Calculated properties

crystal & system & theory & remark & result \\
\hline
amorphous Si$_3$N$_4$ functionalized with NH$_2$ (4.3/nm²) and NH (4.3/nm²) & etch step (*N)2(*NH)SiF + HCl(g) → (*N)2SiClF···*NH2 (HCl adding across the Si-N back bond (to *NH)), Si site, starting neighbours F 1.61 Å, N 1.70 Å, N 1.78 Å, N 1.82 Å, 1.16 nm² surface cell & RPBE//r²SCAN+rVV10 & r2SCAN+rVV10 missed its lab check on barriers; a barrierless path may exist; a higher saddle may lie on the way; its edge-sharing tetrahedra may be unusually reactive; one patch of a glass that a learned potential made; one site of one small amorphous model; other bonds change too; the surface is metastable, as it has a lower form & transition-state energy relative to the separated reactants 0.71 eV; reverse barrier 2.69 eV \\
(2×1)-reconstructed Ge(100) carrying one I on every dimer atom & etch step (*Ge)2(*GeI)GeI + Br(g) → (*Ge)2GeIBr + *GeI• (Br• breaking the Ge-Ge dimer bond), periodic surface cell, 1.28 nm² in area & rev-vdW-DF2//r²SCAN+rVV10 & r2SCAN+rVV10 missed its lab check on barriers; its electronic state is in doubt; semilocal DFT tends to lower or remove radicals' barriers; the etchant has already bound at the start; the saddle may be that of another motion; without the halogen atom's spin-orbit coupling & transition-state energy relative to the separated reactants -0.67 eV \\